With DFT-r2SCAN, we obtain for Nb₃GeO₆ in P6₃22 ((0001) biaxial strain, ε = +0.8%) a mean density of states in a window of roughly ±0.4 eV centred on E_F of 0.446 states/eV per atom, an E_strained − E_unstrained of 2.161 meV atom⁻¹ and a mean in-plane stress σ_∥ (positive = tensile) of 3.541 GPa.